Task: estimate the r²SCAN result for NaCuMnSe2 (P3m1).
Answer: avg. on-site spring constant k of Na 29 N/m, avg. on-site spring constant k of Cu 39 N/m, avg. on-site spring constant k of Mn 101 N/m and avg. on-site spring constant k of Se 105 N/m

Q: What does r²SCAN give for AsFHfO4 (C2/m)?
A: The avg. on-site spring constant k of Hf is 369 N/m, the avg. on-site spring constant k of As is 819 N/m, the avg. on-site spring constant k of O is 299 N/m and the avg. on-site spring constant k of F is 138 N/m.

Task: estimate the r²SCAN result for F4NaTl (P3_121).
Answer: avg. on-site spring constant k of Na 43 N/m, avg. on-site spring constant k of Tl 255 N/m and avg. on-site spring constant k of F 93 N/m

Q: What does r²SCAN give for O6PtTeZn (P4_2nm)?
A: The avg. on-site spring constant k of Zn is 175 N/m, the avg. on-site spring constant k of Pt is 657 N/m, the avg. on-site spring constant k of Te is 612 N/m and the avg. on-site spring constant k of O is 249 N/m.

Task: estimate the r2SCAN+rVV10 result for PaS8Sc3Tl3 (R-3m).
Answer: avg. on-site spring constant k of Tl 25 N/m, avg. on-site spring constant k of Sc 121 N/m, avg. on-site spring constant k of Pa 218 N/m and avg. on-site spring constant k of S 96 N/m

Task: estimate the r²SCAN result for BiCr2GaS6 (P2_1/m).
Answer: avg. on-site spring constant k of Bi 122 N/m, avg. on-site spring constant k of Ga 181 N/m, avg. on-site spring constant k of Cr 180 N/m and avg. on-site spring constant k of S 137 N/m

Q: What does r²SCAN give for Al16Hf6Pd7 (Fm-3m)?
A: The avg. on-site spring constant k of Hf is 155 N/m, the avg. on-site spring constant k of Pd is 147 N/m and the avg. on-site spring constant k of Al is 138 N/m.

Q: What does r²SCAN give for KMn(SeO4)2 (P-1)?
A: The avg. on-site spring constant k of K is 31 N/m, the avg. on-site spring constant k of Mn is 306 N/m, the avg. on-site spring constant k of Se is 906 N/m and the avg. on-site spring constant k of O is 261 N/m.

Task: estimate the r2SCAN+U result for CrErO6Te (P-31c).
Answer: avg. on-site spring constant k of Er 191 N/m, avg. on-site spring constant k of Cr 404 N/m, avg. on-site spring constant k of Te 755 N/m and avg. on-site spring constant k of O 241 N/m

Q: What does r²SCAN give for ordered Hf0.875Ti0.125O2 (P-1)?
A: The avg. on-site spring constant k of Hf is 384 N/m, the avg. on-site spring constant k of Ti is 300 N/m and the avg. on-site spring constant k of O is 231 N/m.

Q: What does r2SCAN+rVV10 give for AgCl8Hg2Rb2 (C2/m)?
A: The avg. on-site spring constant k of Rb is 30 N/m, the avg. on-site spring constant k of Ag is 138 N/m, the avg. on-site spring constant k of Hg is 133 N/m and the avg. on-site spring constant k of Cl is 66 N/m.

Q: What does r2SCAN+rVV10 give for CuAu-ordered In0.5Ga0.5Sb?
A: The avg. on-site spring constant k of In is 121 N/m, the avg. on-site spring constant k of Ga is 114 N/m and the avg. on-site spring constant k of Sb is 140 N/m.